FeWMnB2 [Cmmm, no. 65] by SevenNet-l3i5 (machine-learned potential) => V/N 9.7 Å^3/atom
RbICl [Cmcm, no. 63] by r2SCAN+rVV10 => V/N 41.8 Å^3/atom
Cd3MgNa2Cs2Sb4 [Cm, no. 8] by r2SCAN meta-GGA => V/N 33.0 Å^3/atom
TiHfS4 [C2/m, no. 12] by r2SCAN+rVV10 => V/N 20.9 Å^3/atom